Calculated properties

According to MEAM (force field), the (10-11) surface of PtCu4 [R-3m] (4.5 Å film) has a surface energy of 1.4 J/m2.
According to LDA, a (010)-oriented ScGaN2 surface [Pmmn, orthorhombic] (film 6.7 angstroms in thickness) (remark: doubtful: it includes the strain energy of another functional's geometry) has a surface energy of 1.3 J/m2.
According to EAM (force field), a (10-10)-oriented hcp elemental ruthenium surface [P63/mmc, hexagonal] (film 11.6 angstroms in thickness) has a surface energy of 2.9 J/m2.
When Si3N4 (phase not stated) is measured, the mean surface energy is 1.8 J/m² (clean powder surface). At the PBE level, the (0001) surface of beta-Si3N4 [P63/m] (7.3 Å film) shows a surface energy of 2.7 J/m2.
In the lab, Au (Fm-3m) shows a mean surface energy of 1.4 J/m² (solid-vapor). At the CHGNet 0.3.0 (machine-learned potential) level, the (111) surface of Au [Fm-3m] (7.2 Å film) shows a surface energy of 0.4 J/m2.
At the LDA level, a (11-20)-oriented AlInO3 surface [R3c, rhombohedral] (film 5.2 angstroms in thickness) (remark: doubtful: it includes the strain energy of another functional's geometry) shows a surface energy of 1.5 J/m2.
According to PBE+D3, the (11-20) surface of InGaMgO4 [R3m] (8.3 Å film) (remark: doubtful: it includes the strain energy of another functional's geometry) has a surface energy of 1.4 J/m2.
According to PBEsol, the (010) surface of NaAgH2F4 [C2/m] (5.3 Å film) has a surface energy of 0.2 J/m2.